Relaxed structures from a DFT study of Mn substituting for Al at the coincidence interface of RuAl(110) with Ti(0001)

They can include metastable forms and reference structures, such as a clean host or a free molecule. Learned potentials proposed many of the starting structures, and made any amorphous part.

A periodic cell (Al59MnRu60Ti72, net moment 2.1 μB), relaxed in r2SCAN with the first 38 atoms held:
192
Lattice="8.9482 4.2182 0 -2.9827 12.6547 0 -0.1492 -0.9537 22.2344" pbc="T T T"
Ti 2.856 1.254 19.24
Ti 2.778 13.701 19.25
Ti -0.05 1.439 19.283
Ti -1.22 3.969 19.327
Ti 4.975 8.47 19.323
Ti 6.72 10.925 19.283
Ti 3.974 11.203 19.319
Ti 5.659 13.474 19.33
Ti 6.041 5.853 19.366
Ti 3.259 6.085 19.406
Ti 0.498 6.358 19.377
Ti 2.273 8.807 19.404
Ti -0.477 9.043 19.405
Ti 7.348 3.346 19.546
Ti 4.458 3.516 19.536
Ti 1.592 3.727 19.467
Ti 1.17 11.446 19.471
Ti -1.696 11.624 19.53
Ru 5.856 7.551 21.419
Ru 5.816 11.782 21.43
Ru -0.094 3.385 21.458
Ru 2.894 3.369 21.535
Ru -0.136 7.584 21.454
Ru 2.866 7.565 21.456
Ru -0.166 11.747 21.544
Ru 2.815 11.728 21.479
Ru -0.139 -0.886 21.566
Ru 5.859 3.344 21.566
Al 1.38 1.241 21.705
Al 4.337 1.221 21.696
Al -1.605 5.46 21.748
Al 4.301 13.88 21.736
Al 4.407 5.44 21.793
Al 7.379 5.45 21.752
Al 1.424 5.458 21.792
Al -1.681 9.682 21.786
Al 1.304 9.677 21.804
Al 4.324 9.673 21.759
Ru 0.037 2.195 1.521
Ru 3.005 2.185 1.504
Al 1.525 4.299 1.512
Al 4.506 4.293 1.537
Al 7.478 4.293 1.545
Ru 0.028 6.404 1.536
Ru 6.011 6.412 1.549
Al -1.484 8.508 1.497
Al 1.511 8.514 1.503
Al 4.505 8.516 1.497
Al 7.493 8.518 1.491
Ru 5.988 10.62 1.532
Al -1.481 12.732 1.538
Al 1.503 12.727 1.516
Al 4.482 12.724 1.497
Ru 2.99 14.829 1.516
Ru 5.961 14.829 1.542
Ru 3.024 6.408 1.561
Ru -0.003 10.617 1.56
Ru 3.001 10.62 1.552
Ru 0.017 0.072 3.633
Al 1.52 2.184 3.646
Al 4.493 2.181 3.647
Ru 0.031 4.295 3.615
Ru 3.011 4.294 3.629
Ru 5.988 4.291 3.635
Ru 0.017 8.508 3.614
Ru 3.006 8.518 3.619
Ru 5.996 8.521 3.615
Ru 0.016 12.727 3.624
Ru 2.999 12.72 3.624
Ru 5.982 12.719 3.619
Al -1.455 6.401 3.652
Al 1.518 6.405 3.669
Al 4.507 6.406 3.672
Al 7.49 6.405 3.661
Al -1.485 10.616 3.674
Al 1.495 10.617 3.66
Al 4.497 10.618 3.669
Al 4.485 14.834 3.661
Al 1.525 4.301 5.728
Al 4.503 4.299 5.743
Al 7.474 4.294 5.744
Al -1.468 8.514 5.722
Al 1.509 8.515 5.72
Al 4.5 8.523 5.717
Al 7.499 8.518 5.71
Al -1.48 12.727 5.731
Al 1.497 12.73 5.714
Al 4.493 12.724 5.723
Ru 0.028 2.187 5.754
Ru 3.004 2.189 5.752
Ru 0.024 6.41 5.77
Ru 3.009 6.414 5.775
Ru 5.995 6.413 5.768
Ru 0.022 10.617 5.774
Ru 3.004 10.622 5.784
Ru 5.988 10.624 5.784
Ru 3 14.837 5.764
Ru 5.982 14.832 5.776
Al 1.516 2.185 7.842
Al 4.478 2.203 7.849
Ru 0.043 4.297 7.844
Ru 3.008 8.519 7.835
Ru 6.01 8.515 7.815
Ru 0.006 12.728 7.844
Ru 2.983 12.727 7.819
Ru 5.983 12.724 7.841
Ru 0.013 0.062 7.872
Ru 3.019 4.309 7.872
Ru 5.99 4.296 7.888
Al -1.46 6.405 7.888
Al 1.517 6.4 7.896
Al 4.506 6.407 7.876
Al 7.501 6.388 7.852
Ru 0.022 8.513 7.858
Al -1.47 10.624 7.895
Al 1.509 10.618 7.897
Mn 4.496 10.62 7.878
Al 4.487 14.836 7.873
Al 4.558 8.518 9.81
Al 7.541 8.496 9.83
Al 1.457 12.74 9.834
Al 4.43 12.713 9.815
Al 1.564 4.299 9.882
Al 4.509 4.311 9.928
Al 7.469 4.282 9.927
Al -1.485 8.503 9.868
Al 1.527 8.505 9.872
Al -1.512 12.727 9.878
Ru 0.041 2.194 10.06
Ru 2.988 2.184 10.058
Ru 6.032 6.44 10.077
Ru 3.044 6.458 10.148
Ru 2.964 14.813 10.072
Ru 5.955 14.786 10.148
Ru 0.035 6.387 10.197
Ru 0.006 10.627 10.211
Ru 2.988 10.616 10.161
Ru 6.002 10.602 10.152
Ti 4.401 2.035 12.081
Ti 1.51 2.198 12.081
Ti 7.57 6.575 12.091
Ti 4.706 6.757 12.147
Ti 4.295 14.49 12.117
Ti 6.369 9.166 12.211
Ti 3.627 9.414 12.218
Ti 5.392 11.857 12.224
Ti 2.632 12.127 12.22
Ti -0.039 -0.109 12.35
Ti 0.219 4.733 12.28
Ti 1.918 7.01 12.318
Ti -0.817 7.303 12.333
Ti 0.926 9.754 12.319
Ti -1.836 10.027 12.281
Ti -0.154 12.354 12.265
Ti 5.998 4.295 12.386
Ti 3.094 4.507 12.368
Ti 2.89 1.298 14.509
Ti 0.048 1.523 14.531
Ti 5.547 13.457 14.528
Ti 2.744 13.72 14.497
Ti 7.394 3.37 14.635
Ti 4.526 3.593 14.647
Ti 1.677 3.814 14.62
Ti -1.145 4.038 14.583
Ti 6.177 5.95 14.56
Ti 3.372 6.149 14.615
Ti 0.554 6.359 14.645
Ti 5.002 8.464 14.58
Ti 2.212 8.704 14.624
Ti -0.586 8.965 14.602
Ti 6.673 10.828 14.586
Ti 3.881 11.079 14.552
Ti 1.091 11.356 14.614
Ti -1.697 11.595 14.636
Ti 4.334 1.96 16.976
Ti 1.471 2.182 16.986
Ti 7.586 6.616 16.987
Ti 4.8 6.864 17.017
Ti -0.787 7.389 17.021
Ti 6.473 9.254 17.016
Ti 3.68 9.509 17
Ti 0.886 9.743 17.042
Ti -1.918 9.953 17.036
Ti 5.332 11.853 16.974
Ti 2.518 12.058 17.011
Ti 4.205 14.396 16.997
Ti -0.132 -0.187 17.096
Ti 5.976 4.257 17.115
Ti 3.145 4.496 17.12
Ti 0.337 4.759 17.079
Ti 2.01 7.132 17.067
Ti -0.293 12.259 17.064

A periodic cell (Al59MnRu60Ti72, net moment 2.2 μB), relaxed in r2SCAN with the first 38 atoms held:
192
Lattice="8.9482 4.2182 0 -2.9827 12.6547 0 -0.1492 -0.9537 22.2344" pbc="T T T"
Ti 2.856 1.254 19.24
Ti 2.778 13.701 19.25
Ti -0.05 1.439 19.283
Ti -1.22 3.969 19.327
Ti 4.975 8.47 19.323
Ti 6.72 10.925 19.283
Ti 3.974 11.203 19.319
Ti 5.659 13.474 19.33
Ti 6.041 5.853 19.366
Ti 3.259 6.085 19.406
Ti 0.498 6.358 19.377
Ti 2.273 8.807 19.404
Ti -0.477 9.043 19.405
Ti 7.348 3.346 19.546
Ti 4.458 3.516 19.536
Ti 1.592 3.727 19.467
Ti 1.17 11.446 19.471
Ti -1.696 11.624 19.53
Ru 5.856 7.551 21.419
Ru 5.816 11.782 21.43
Ru -0.094 3.385 21.458
Ru 2.894 3.369 21.535
Ru -0.136 7.584 21.454
Ru 2.866 7.565 21.456
Ru -0.166 11.747 21.544
Ru 2.815 11.728 21.479
Ru -0.139 -0.886 21.566
Ru 5.859 3.344 21.566
Al 1.38 1.241 21.705
Al 4.337 1.221 21.696
Al -1.605 5.46 21.748
Al 4.301 13.88 21.736
Al 4.407 5.44 21.793
Al 7.379 5.45 21.752
Al 1.424 5.458 21.792
Al -1.681 9.682 21.786
Al 1.304 9.677 21.804
Al 4.324 9.673 21.759
Ru 0.035 2.194 1.523
Ru 3.004 2.183 1.504
Al 1.523 4.296 1.512
Al 4.505 4.29 1.536
Al 7.477 4.291 1.545
Ru 0.024 6.401 1.54
Ru 6.011 6.41 1.549
Al -1.485 8.506 1.5
Al 1.509 8.509 1.503
Al 4.504 8.514 1.494
Al 7.491 8.516 1.494
Ru 2.996 10.617 1.549
Ru 5.987 10.618 1.533
Al -1.481 12.729 1.539
Al 1.501 12.724 1.515
Al 4.48 12.722 1.493
Ru 2.988 14.827 1.515
Ru 5.961 14.827 1.542
Ru 3.025 6.403 1.557
Ru -0.003 10.613 1.564
Ru 0.016 0.068 3.634
Al 1.516 2.18 3.648
Al 4.489 2.177 3.646
Ru 0.028 4.296 3.621
Ru 3.009 4.287 3.626
Ru 5.987 4.287 3.635
Ru 0.016 8.497 3.62
Ru 3.004 8.507 3.612
Ru 5.99 8.516 3.616
Ru 0.013 12.719 3.627
Ru 2.995 12.721 3.617
Ru 5.976 12.713 3.618
Al -1.468 6.397 3.666
Al 1.524 6.397 3.655
Al 4.506 6.4 3.672
Al 7.488 6.4 3.662
Al -1.487 10.609 3.674
Al 1.502 10.611 3.675
Al 4.483 10.613 3.655
Al 4.483 14.829 3.659
Al 1.527 4.29 5.722
Al 4.498 4.292 5.74
Al 7.471 4.289 5.744
Al -1.476 8.5 5.725
Al 1.513 8.508 5.719
Al 4.491 8.508 5.715
Al 7.489 8.515 5.716
Al -1.484 12.72 5.733
Al 1.498 12.718 5.719
Al 4.482 12.721 5.713
Ru 0.025 2.184 5.761
Ru 3.003 2.178 5.753
Ru 0.022 6.402 5.787
Ru 2.999 6.401 5.768
Ru 5.987 6.407 5.769
Ru 0.011 10.604 5.782
Ru 3.003 10.612 5.77
Ru 5.991 10.616 5.782
Ru 2.995 14.834 5.756
Ru 5.975 14.826 5.774
Al 1.521 2.161 7.844
Al 4.483 2.178 7.848
Ru 0.043 4.293 7.832
Ru 2.998 8.504 7.843
Ru 6.003 8.511 7.818
Ru -0.002 12.708 7.848
Ru 2.985 12.724 7.827
Ru 5.972 12.72 7.832
Ru 0.006 0.057 7.875
Ru 3.011 4.29 7.868
Ru 5.982 4.291 7.885
Mn -1.463 6.399 7.885
Al 1.518 6.398 7.9
Al 4.489 6.39 7.878
Al 7.485 6.391 7.854
Ru 0.018 8.503 7.853
Al -1.487 10.605 7.895
Al 1.511 10.618 7.896
Al 4.493 10.61 7.883
Al 4.47 14.843 7.87
Al -1.508 8.472 9.85
Al 4.541 8.489 9.82
Al 7.537 8.494 9.819
Al 1.452 12.727 9.837
Al 4.428 12.715 9.825
Al 1.56 4.282 9.874
Al 4.506 4.295 9.92
Al 7.465 4.278 9.927
Al 1.521 8.495 9.877
Al -1.516 12.71 9.886
Ru 0.04 2.188 10.053
Ru 2.987 2.171 10.058
Ru 6.022 6.431 10.084
Ru 5.971 10.579 10.149
Ru 2.962 14.807 10.079
Ru 5.942 14.776 10.136
Ru 0.036 6.372 10.183
Ru 3.034 6.434 10.168
Ru -0.005 10.601 10.204
Ru 2.989 10.611 10.176
Ti 4.405 2.037 12.085
Ti 1.512 2.201 12.077
Ti 7.575 6.576 12.084
Ti 4.301 14.495 12.13
Ti 4.727 6.771 12.18
Ti 6.392 9.182 12.206
Ti 3.655 9.43 12.234
Ti -1.815 10.044 12.243
Ti 5.426 11.887 12.227
Ti 2.655 12.142 12.218
Ti 0.235 4.742 12.27
Ti 1.944 7.033 12.339
Ti -0.799 7.319 12.306
Ti 0.958 9.777 12.319
Ti -0.143 12.362 12.273
Ti -0.041 -0.102 12.356
Ti 6.001 4.301 12.384
Ti 3.096 4.52 12.359
Ti 2.894 1.307 14.512
Ti 0.059 1.531 14.531
Ti 5.565 13.475 14.526
Ti 2.753 13.727 14.501
Ti 7.394 3.379 14.642
Ti 4.532 3.602 14.645
Ti 1.687 3.823 14.618
Ti -1.136 4.039 14.574
Ti 6.191 5.953 14.565
Ti 3.382 6.153 14.624
Ti 0.558 6.369 14.64
Ti 5.015 8.474 14.585
Ti 2.225 8.719 14.632
Ti -0.579 8.974 14.583
Ti 6.69 10.833 14.582
Ti 3.894 11.096 14.554
Ti 1.105 11.367 14.614
Ti -1.688 11.597 14.629
Ti 4.338 1.963 16.975
Ti 1.474 2.187 16.986
Ti 7.591 6.619 16.987
Ti 4.805 6.868 17.022
Ti -0.781 7.396 17.018
Ti 6.48 9.257 17.015
Ti 3.685 9.514 17.003
Ti 0.888 9.747 17.042
Ti -1.913 9.956 17.032
Ti 5.337 11.856 16.974
Ti 2.522 12.06 17.012
Ti 4.209 14.399 16.999
Ti -0.129 -0.184 17.095
Ti 5.979 4.26 17.116
Ti 3.149 4.498 17.12
Ti 0.341 4.764 17.076
Ti 2.014 7.134 17.07
Ti -0.29 12.262 17.065

A periodic cell (Al59MnRu60Ti72, net moment 2.2 μB), relaxed in r2SCAN with the first 38 atoms held:
192
Lattice="8.9482 4.2182 0 -2.9827 12.6547 0 -0.1492 -0.9537 22.2344" pbc="T T T"
Ti 2.856 1.254 19.24
Ti 2.778 13.701 19.25
Ti -0.05 1.439 19.283
Ti -1.22 3.969 19.327
Ti 4.975 8.47 19.323
Ti 6.72 10.925 19.283
Ti 3.974 11.203 19.319
Ti 5.659 13.474 19.33
Ti 6.041 5.853 19.366
Ti 3.259 6.085 19.406
Ti 0.498 6.358 19.377
Ti 2.273 8.807 19.404
Ti -0.477 9.043 19.405
Ti 7.348 3.346 19.546
Ti 4.458 3.516 19.536
Ti 1.592 3.727 19.467
Ti 1.17 11.446 19.471
Ti -1.696 11.624 19.53
Ru 5.856 7.551 21.419
Ru 5.816 11.782 21.43
Ru -0.094 3.385 21.458
Ru 2.894 3.369 21.535
Ru -0.136 7.584 21.454
Ru 2.866 7.565 21.456
Ru -0.166 11.747 21.544
Ru 2.815 11.728 21.479
Ru -0.139 -0.886 21.566
Ru 5.859 3.344 21.566
Al 1.38 1.241 21.705
Al 4.337 1.221 21.696
Al -1.605 5.46 21.748
Al 4.301 13.88 21.736
Al 4.407 5.44 21.793
Al 7.379 5.45 21.752
Al 1.424 5.458 21.792
Al -1.681 9.682 21.786
Al 1.304 9.677 21.804
Al 4.324 9.673 21.759
Ru 0.038 2.196 1.522
Ru 3.006 2.185 1.506
Al 1.525 4.299 1.512
Al 4.506 4.292 1.537
Al 7.478 4.294 1.544
Ru 0.027 6.406 1.541
Ru 6.012 6.411 1.547
Al -1.483 8.511 1.496
Al 1.511 8.514 1.506
Al 4.506 8.516 1.493
Al 7.495 8.519 1.49
Ru 5.991 10.621 1.529
Al -1.479 12.732 1.538
Al 1.504 12.727 1.519
Al 4.482 12.724 1.494
Ru 2.99 14.829 1.516
Ru 5.959 14.831 1.538
Ru 3.024 6.408 1.561
Ru 0.001 10.618 1.563
Ru 3 10.619 1.552
Ru 0.017 0.075 3.631
Al 1.523 2.184 3.648
Al 4.494 2.182 3.649
Ru 0.032 4.298 3.617
Ru 3.01 4.294 3.629
Ru 5.988 4.291 3.635
Ru 0.017 8.515 3.62
Ru 3.01 8.519 3.618
Ru 5.999 8.515 3.608
Ru 0.018 12.722 3.631
Ru 3.003 12.72 3.625
Ru 5.982 12.725 3.612
Al -1.463 6.404 3.666
Al 1.518 6.407 3.67
Al 4.508 6.407 3.671
Al 7.492 6.405 3.659
Al -1.494 10.618 3.659
Al 1.507 10.618 3.675
Al 4.509 10.618 3.655
Al 4.485 14.835 3.661
Al 1.528 4.302 5.729
Al 4.504 4.297 5.742
Al 7.477 4.294 5.743
Al -1.474 8.514 5.721
Al 1.514 8.523 5.722
Al 4.509 8.52 5.709
Al 7.496 8.522 5.714
Al -1.484 12.732 5.726
Al 1.504 12.726 5.723
Al 4.5 12.733 5.719
Ru 0.027 2.191 5.755
Ru 3.006 2.186 5.759
Ru 0.031 6.416 5.779
Ru 3.014 6.416 5.774
Ru 5.996 6.409 5.761
Ru 0.018 10.62 5.788
Ru 2.999 10.624 5.787
Ru 5.988 10.627 5.768
Ru 3.005 14.837 5.766
Ru 5.991 14.839 5.768
Al 1.51 2.203 7.844
Ru 0.049 4.31 7.846
Ru 3.014 8.516 7.828
Ru 6.006 8.511 7.823
Ru 0.002 12.725 7.834
Ru 2.988 12.724 7.824
Ru 5.989 12.732 7.848
Ru 0.02 0.073 7.869
Al 4.492 2.191 7.851
Ru 3.024 4.307 7.874
Ru 5.996 4.294 7.886
Al -1.467 6.397 7.889
Al 1.532 6.411 7.898
Al 4.519 6.395 7.876
Al 7.494 6.404 7.85
Ru 0.023 8.515 7.851
Al -1.472 10.617 7.901
Mn 1.504 10.616 7.888
Al 4.498 10.623 7.882
Al 4.501 14.847 7.874
Al 4.559 8.507 9.817
Al 7.544 8.503 9.833
Al 1.455 12.736 9.823
Al 4.443 12.733 9.826
Al 1.565 4.309 9.886
Al 4.513 4.308 9.927
Al 7.472 4.289 9.919
Al -1.484 8.505 9.873
Al 1.542 8.526 9.855
Al -1.51 12.734 9.876
Ru 0.041 2.2 10.059
Ru 2.988 2.186 10.05
Ru 6.033 6.438 10.085
Ru 3.052 6.461 10.143
Ru 2.973 14.815 10.08
Ru 0.043 6.405 10.188
Ru 0.007 10.632 10.198
Ru 3.012 10.63 10.153
Ru 5.992 10.6 10.167
Ru 5.961 14.799 10.165
Ti 4.398 2.031 12.073
Ti 1.508 2.195 12.074
Ti 7.569 6.573 12.094
Ti 4.28 14.475 12.149
Ti 4.703 6.755 12.159
Ti 6.354 9.159 12.214
Ti 3.607 9.393 12.216
Ti 5.386 11.852 12.24
Ti 2.614 12.11 12.211
Ti -0.042 -0.115 12.344
Ti 0.216 4.726 12.286
Ti 1.9 6.997 12.296
Ti -0.84 7.279 12.332
Ti 0.907 9.742 12.297
Ti -1.852 10.017 12.298
Ti -0.168 12.346 12.264
Ti 5.999 4.291 12.383
Ti 3.095 4.499 12.37
Ti 2.885 1.295 14.505
Ti 0.045 1.517 14.527
Ti 5.542 13.449 14.541
Ti 2.732 13.707 14.499
Ti 7.39 3.369 14.637
Ti 4.528 3.587 14.643
Ti 1.671 3.806 14.618
Ti -1.153 4.033 14.582
Ti 6.17 5.944 14.562
Ti 3.361 6.147 14.611
Ti 0.549 6.353 14.641
Ti 4.995 8.464 14.585
Ti 2.202 8.695 14.619
Ti -0.592 8.954 14.598
Ti 6.668 10.818 14.595
Ti 3.871 11.076 14.551
Ti 1.083 11.342 14.606
Ti -1.705 11.59 14.64
Ti 4.331 1.958 16.976
Ti 1.468 2.179 16.986
Ti 7.584 6.613 16.987
Ti 4.796 6.861 17.018
Ti -0.789 7.387 17.022
Ti 6.47 9.249 17.019
Ti 3.675 9.508 16.999
Ti 0.883 9.74 17.039
Ti -1.919 9.95 17.039
Ti 5.328 11.848 16.975
Ti 2.515 12.055 17.01
Ti 4.202 14.395 17
Ti -0.135 -0.189 17.096
Ti 5.975 4.255 17.115
Ti 3.144 4.494 17.118
Ti 0.334 4.757 17.079
Ti 2.008 7.129 17.063
Ti -0.294 12.257 17.064

A periodic cell (Al59MnRu60Ti72, net moment 2.3 μB), relaxed in r2SCAN with the first 38 atoms held:
192
Lattice="8.9482 4.2182 0 -2.9827 12.6547 0 -0.1492 -0.9537 22.2344" pbc="T T T"
Ti 2.856 1.254 19.24
Ti 2.778 13.701 19.25
Ti -0.05 1.439 19.283
Ti -1.22 3.969 19.327
Ti 4.975 8.47 19.323
Ti 6.72 10.925 19.283
Ti 3.974 11.203 19.319
Ti 5.659 13.474 19.33
Ti 6.041 5.853 19.366
Ti 3.259 6.085 19.406
Ti 0.498 6.358 19.377
Ti 2.273 8.807 19.404
Ti -0.477 9.043 19.405
Ti 7.348 3.346 19.546
Ti 4.458 3.516 19.536
Ti 1.592 3.727 19.467
Ti 1.17 11.446 19.471
Ti -1.696 11.624 19.53
Ru 5.856 7.551 21.419
Ru 5.816 11.782 21.43
Ru -0.094 3.385 21.458
Ru 2.894 3.369 21.535
Ru -0.136 7.584 21.454
Ru 2.866 7.565 21.456
Ru -0.166 11.747 21.544
Ru 2.815 11.728 21.479
Ru -0.139 -0.886 21.566
Ru 5.859 3.344 21.566
Al 1.38 1.241 21.705
Al 4.337 1.221 21.696
Al -1.605 5.46 21.748
Al 4.301 13.88 21.736
Al 4.407 5.44 21.793
Al 7.379 5.45 21.752
Al 1.424 5.458 21.792
Al -1.681 9.682 21.786
Al 1.304 9.677 21.804
Al 4.324 9.673 21.759
Ru 0.038 2.195 1.52
Ru 3.005 2.185 1.504
Al 1.524 4.299 1.516
Al 4.505 4.291 1.537
Al 7.479 4.294 1.545
Ru 0.026 6.403 1.541
Ru 6.009 6.411 1.544
Al -1.483 8.509 1.497
Al 1.511 8.512 1.504
Al 4.505 8.516 1.493
Al 7.493 8.518 1.491
Ru 5.989 10.621 1.533
Al -1.479 12.731 1.542
Al 1.503 12.726 1.516
Al 4.483 12.724 1.493
Ru 2.992 14.829 1.512
Ru 5.962 14.832 1.543
Ru 3.023 6.404 1.562
Ru 0 10.618 1.565
Ru 3 10.618 1.552
Ru 0.017 0.079 3.638
Al 1.52 2.183 3.643
Al 4.504 2.181 3.631
Ru 0.028 4.289 3.622
Ru 3.011 4.286 3.633
Ru 5.989 4.291 3.632
Al 7.48 6.404 3.645
Ru 0.017 8.508 3.617
Ru 3.007 8.511 3.614
Ru 5.994 8.517 3.609
Ru 0.019 12.731 3.632
Ru 3.002 12.722 3.617
Ru 5.982 12.724 3.615
Al -1.464 6.4 3.668
Al 1.517 6.402 3.672
Al 4.507 6.403 3.672
Al -1.484 10.617 3.676
Al 1.505 10.617 3.676
Al 4.497 10.617 3.669
Al 4.486 14.835 3.66
Al 1.527 4.296 5.729
Al 4.507 4.298 5.738
Al 7.47 4.292 5.739
Al -1.472 8.514 5.724
Al 1.513 8.512 5.721
Al 4.504 8.514 5.714
Al 7.49 8.517 5.711
Al -1.481 12.729 5.731
Al 1.507 12.727 5.714
Al 4.491 12.73 5.719
Ru 0.033 2.187 5.765
Ru 2.999 2.185 5.763
Ru 0.028 6.405 5.782
Ru 3.014 6.404 5.776
Ru 6.002 6.408 5.76
Ru 0.016 10.62 5.785
Ru 3.003 10.618 5.774
Ru 5.991 10.625 5.772
Ru 2.992 14.839 5.756
Ru 5.978 14.84 5.776
Mn 1.516 2.183 7.831
Ru 0.052 4.295 7.835
Ru 3.013 8.509 7.839
Ru 6.016 8.518 7.823
Ru -0.002 12.727 7.835
Ru 2.977 12.721 7.828
Ru 5.978 12.73 7.846
Ru 0.012 0.072 7.861
Al 4.485 2.186 7.855
Ru 3.02 4.295 7.861
Ru 5.991 4.294 7.881
Al -1.465 6.417 7.892
Al 1.531 6.408 7.897
Al 4.519 6.414 7.876
Al 7.496 6.401 7.857
Ru 0.022 8.511 7.859
Al -1.484 10.612 7.896
Al 1.512 10.603 7.898
Al 4.497 10.618 7.885
Al 4.474 14.825 7.873
Al 4.558 8.502 9.819
Al 7.545 8.497 9.83
Al 1.452 12.738 9.834
Al 4.432 12.724 9.827
Al 1.564 4.288 9.872
Al 4.51 4.305 9.916
Al 7.47 4.284 9.917
Al -1.492 8.499 9.869
Al 1.534 8.503 9.871
Al -1.512 12.735 9.87
Ru 0.037 2.195 10.059
Ru 2.994 2.182 10.057
Ru 6.033 6.434 10.093
Ru 2.965 14.815 10.089
Ru 0.04 6.389 10.185
Ru 3.049 6.446 10.151
Ru 0.002 10.621 10.199
Ru 2.994 10.618 10.17
Ru 5.992 10.595 10.164
Ru 5.951 14.794 10.15
Ti 4.406 2.027 12.098
Ti 1.512 2.195 12.068
Ti 7.57 6.578 12.107
Ti 4.295 14.483 12.142
Ti 4.709 6.763 12.17
Ti 6.371 9.166 12.212
Ti 3.629 9.412 12.224
Ti 5.402 11.866 12.235
Ti 2.638 12.128 12.215
Ti -0.037 -0.107 12.344
Ti 0.226 4.728 12.274
Ti 1.917 7.01 12.315
Ti -0.818 7.296 12.325
Ti 0.927 9.757 12.306
Ti -1.834 10.028 12.275
Ti -0.158 12.356 12.261
Ti 5.999 4.296 12.378
Ti 3.098 4.505 12.362
Ti 2.886 1.298 14.513
Ti 0.054 1.522 14.53
Ti 5.553 13.459 14.535
Ti 2.744 13.716 14.503
Ti 7.391 3.374 14.634
Ti 4.531 3.595 14.646
Ti 1.679 3.81 14.616
Ti -1.143 4.038 14.583
Ti 6.177 5.947 14.563
Ti 3.368 6.149 14.617
Ti 0.553 6.356 14.64
Ti 5.005 8.466 14.584
Ti 2.212 8.703 14.621
Ti -0.585 8.962 14.593
Ti 6.675 10.825 14.59
Ti 3.881 11.083 14.554
Ti 1.093 11.355 14.605
Ti -1.698 11.591 14.633
Ti 4.333 1.961 16.978
Ti 1.47 2.182 16.985
Ti 7.586 6.615 16.988
Ti 4.799 6.864 17.02
Ti -0.785 7.39 17.02
Ti 6.473 9.253 17.017
Ti 3.68 9.509 17
Ti 0.886 9.743 17.039
Ti -1.916 9.952 17.036
Ti 5.332 11.852 16.975
Ti 2.517 12.057 17.011
Ti 4.206 14.398 17
Ti -0.132 -0.188 17.095
Ti 5.976 4.257 17.115
Ti 3.146 4.496 17.119
Ti 0.338 4.76 17.078
Ti 2.01 7.132 17.067
Ti -0.292 12.258 17.063
